[GGA-PBEsol] tetragonal LuTaO4 (P-4m2, #115): formation energy = -3.19 eV/atom
[GGA-PBEsol] tetragonal AgLiZnS2 (I-4m2, #119): calculated band gap = 0.50 eV